DFT results

According to GGA-PBEsol, tetragonal RuCu₈ [I4/mmm, No. 139] (in the unit cell of RuNi₈) has a computed energy band gap of 0.0 eV.
According to GW (G0W0@HSE06), tetragonal GaMoO₄F [P4/nmm, No. 129] (under 4 GPa) has a computed energy band gap of 5.9 eV.
According to HSE, Sr4Mg2BiAsSb2 [Pm] (on the lattice of Ba4Mg2BiAsSb2) has a computed energy band gap of 1.3 eV.
According to HSEsol, tetragonal Pd₅CdP [P4/mmm, No. 123] (in the unit cell of Pd₅GaP) has a computed energy band gap of 0.0 eV.